Computed values

When La2MnSb4 (lanthanum manganese antimonide) (#115) is calculated with r2SCAN+rVV10, the saturation magnetic polarisation Js is 0.26 T and the spin polarization at the Fermi level is 35 %. When GdYAs2 (gadolinium yttrium arsenide) (#166) is calculated with r2SCAN+rVV10, the saturation magnetic polarisation Js is 0.82 T and the spin polarization at the Fermi level is 36 %. When Sc8MgC4 (scandium magnesium carbide) (#12) is calculated with r2SCAN, the saturation magnetic polarisation Js is 0.070 T and the spin polarization at the Fermi level is 14 %. When Cs2RbAmF6 (cesium rubidium americium fluoride) (#166) is calculated with r2SCAN, the saturation magnetic polarisation Js is 0.29 T.